Calculations on HfSi2O6 (C2/c) with HSE06 with spin-orbit coupling yield a calculated band gap of 7.43 eV.

Calculations on GaHf₂₃N₁₂ (Pmm2) with DFT (PBEsol) yield a volume of 15.1 Å³ per atom.

With r2SCAN meta-GGA, we obtain for Ta₂W₃ (I4/mmm) a shear modulus of 112 GPa and a Young's modulus of 296 GPa. As measured, Ta0.4W0.6 (alloy, Im-3m) has a Young's modulus of 290 GPa (polycrystal, powder metallurgy, read from smoothed curve).

With HSE06 hybrid DFT, we obtain for Ga₄SnSb₂Se (I4̄2m) a calculated band gap of 0.66 eV.

With r2SCAN meta-GGA, we obtain for the (0001) face of Al₆C₃N₂ (R3̄m) a work function of 3.64 eV.

With r2SCAN meta-GGA, we obtain for MgIr₆Si₄ (P6̄m2) a volume of 14.4 Å³ per atom.

Calculations on 2H delafossite AuAlO₂ with HSE06 hybrid DFT yield a calculated band gap of 1.78 eV.

Calculations on the (100) surface of Hf2Ni6Pt (C2/m) (no spin) with r2SCAN meta-GGA yield a work function of 4.22 eV.